Formula  Symmetry  Case  Method  Remark  Axial ¹⁸³W hyperfine coupling b (A∥ = a + 2b) [MHz]
HfZrO4  Pc  Sr on Hf's site next to W on Hf's site, polar orthorhombic phase, Hf and Zr in alternate (001) planes, charge -2, spin 1, about C1 symmetry, nucleus: W with 7 O at 2.00 to 2.20 Å, part of the defect and with the most spin  HSE06 hybrid DFT  transition-metal guests' couplings missed their lab check; the orbital term is left out, and may be large; the isotropic part lacks core polarization; in a test radical the isotropic part was over 25% off the all-electron value  8.19
monoclinic HfO2  #14  La-W pair (La_Hf–W_Hf), charge 0, spin 1/2, about C1 symmetry, nucleus: W with 7 O at 1.92 to 2.23 Å, part of the defect and with the most spin  PBEsol on HSE06 geometries  transition-metal guests' couplings missed their lab check; the orbital term is left out, and may be large; the isotropic part lacks core polarization  31.8